We ran r2SCAN+rVV10 on an interstitial P atom (P_{i}) in BiIn4Te3 (bismuth indium telluride) (I4/mmm) and found that its effective volume of one added phosphorus atom is 35.5 Å³ and its change in total magnetic moment of the cell on adding one P atom is 0.00 μ_B.
When interstitial P in HgSb2 (P-3m1) is calculated with r2SCAN+rVV10, the effective volume of one added phosphorus atom is 44.2 Å³ and the change in total magnetic moment of the cell on adding one P atom is 0.00 μ_B.
When an interstitial P atom (P_{i}) in V5SiC2 (I4/mcm) is calculated with r2SCAN meta-GGA (remark: with one Si atom pushed out of its site), the effective volume of one added phosphorus atom is 12.9 Å³.